r2SCAN+rVV10 gives monoclinic Na3La2PuTe6 (C2/m, #12) a separation of the two highest valence bands in the VBM spin channel of 0.03 eV.
r2SCAN+rVV10 gives monoclinic FeN2F2 (C2/m, #12) a separation of the two highest valence bands in the VBM spin channel of 2.05 eV.
r2SCAN+U predicts that trigonal CoU2O6 (P321, #150) has a separation of the two highest valence bands in the VBM spin channel of 0.00 eV and a splitting between the highest spin-up and highest spin-down valence states of 0.11 eV.
r2SCAN+U+rVV10 gives monoclinic Mn(NH3)2Cl2 (C2/m, #12) a separation of the two highest valence bands in the VBM spin channel of 0.71 eV.
r2SCAN+rVV10 predicts that CrSeS (P63mc) has a separation of the two highest valence bands in the VBM spin channel of 0.03 eV.
r²SCAN gives orthorhombic AgTeO4 (Cccm, #66) a separation of the two highest valence bands in the VBM spin channel of 0.79 eV.
r2SCAN+U predicts that monoclinic FeNbO4 (P2/c, #13) has a separation of the two highest valence bands in the VBM spin channel of 0.13 eV.
r2SCAN+rVV10 predicts that orthorhombic Ba2AgNpS5 (Cmc2_1, #36) has a separation of the two highest valence bands in the VBM spin channel of 0.09 eV.
r2SCAN+U gives monoclinic CuCrO2 (C2/m, #12) a separation of the two highest valence bands in the VBM spin channel of 0.00 eV.
r²SCAN gives triclinic Cm2SiO4(CO3) (P-1, #2) a separation of the two highest valence bands in the VBM spin channel of 0.02 eV.
r2SCAN+U gives trigonal Rb3CeV2O8 (P-3m1, #164) a separation of the two highest valence bands in the VBM spin channel of 2.89 eV and a splitting between the highest spin-up and highest spin-down valence states of 2.90 eV.
r2SCAN+rVV10 gives monoclinic KHgPdCl6 (C2, #5) a separation of the two highest valence bands in the VBM spin channel of 0.64 eV.
r²SCAN predicts that YCrPoO6 (P-31c) has a separation of the two highest valence bands in the VBM spin channel of 0.00 eV.
r2SCAN+U gives monoclinic GaWMoO6 (Pc, #7) a separation of the two highest valence bands in the VBM spin channel of 0.15 eV.
r2SCAN+U predicts that K2NaCrO4 (I-4) has a separation of the two highest valence bands in the VBM spin channel of 2.32 eV.
r2SCAN+U gives MnScWO6 (P42nm) a separation of the two highest valence bands in the VBM spin channel of 0.00 eV.
r²SCAN gives orthorhombic CaMgNp2O8 (Cmmm, #65) a separation of the two highest valence bands in the VBM spin channel of 0.00 eV.
r2SCAN+rVV10 gives RbYPuBr6 (P-31c) a separation of the two highest valence bands in the VBM spin channel of 0.00 eV.
r2SCAN+rVV10 predicts that RbLuMnTe3 (Cmcm) has a separation of the two highest valence bands in the VBM spin channel of 0.03 eV.
r2SCAN+U gives orthorhombic Na4Ni(P2O7)F2 (Imma, #74) a separation of the two highest valence bands in the VBM spin channel of 0.15 eV.
r2SCAN+U predicts that triclinic FeGe(BO3)2 (P-1, #2) has a separation of the two highest valence bands in the VBM spin channel of 1.20 eV.
r²SCAN predicts that monoclinic Yb2O2(SO4) (C2/c, #15) has a separation of the two highest valence bands in the VBM spin channel of 0.00 eV and a splitting between the highest spin-up and highest spin-down valence states of 0.44 eV.
r2SCAN+rVV10 gives monoclinic Cs2Sc2PaSe6 (C2/m, #12) a separation of the two highest valence bands in the VBM spin channel of 1.72 eV and a splitting between the highest spin-up and highest spin-down valence states of 1.62 eV.
r2SCAN+U gives CaV2O4 (P21/c) a separation of the two highest valence bands in the VBM spin channel of 0.00 eV.
r2SCAN+U+rVV10 gives trigonal Cs3PbMn2Br9 (P-3m1, #164) a separation of the two highest valence bands in the VBM spin channel of 0.47 eV.
r2SCAN+U+rVV10 predicts that trigonal Tl3PbMn2Cl9 (P-3m1, #164) has a separation of the two highest valence bands in the VBM spin channel of 0.30 eV.
r2SCAN+rVV10 gives (NH4)2OsBr6 (I4/mmm) a separation of the two highest valence bands in the VBM spin channel of 0.43 eV.
r²SCAN predicts that monoclinic Na4(O2)F5 (C2/m, #12) has a separation of the two highest valence bands in the VBM spin channel of 0.52 eV and a splitting between the highest spin-up and highest spin-down valence states of 0.54 eV.
r²SCAN gives orthorhombic Li2AgTiF8 (Cmmm, #65) a separation of the two highest valence bands in the VBM spin channel of 0.29 eV.
r2SCAN+rVV10 predicts that NaTlCe2Te4 (P2/m) has a separation of the two highest valence bands in the VBM spin channel of 0.16 eV and a splitting between the highest spin-up and highest spin-down valence states of 0.21 eV.
r²SCAN predicts that monoclinic GdTa3O9 (C2/m, #12) has a separation of the two highest valence bands in the VBM spin channel of 0.22 eV.
r²SCAN gives monoclinic Ag2Pb2NpO6 (C2/m, #12) a separation of the two highest valence bands in the VBM spin channel of 0.22 eV and a splitting between the highest spin-up and highest spin-down valence states of 0.27 eV.